Crystal  Space group  Theory  net magnetization [μ_B/atom]
Bi₂HgB₈N₈  R3̄m, rhombohedral  vdW-DF3-opt2  0.0
Li₄Fe₃CoAs₄  Pban, orthorhombic  r²SCAN  0.0